DFT results

Calculations on NaLi2Sb (Fm-3m, No. 225) with DFT-HSE06 yield a mean atomic volume of 19.6 Å³/atom.
With DFT-HSE06, we obtain for Tl2HfZrS4Cl2 (Pm, No. 6) a mean atomic volume of 27.3 Å³/atom.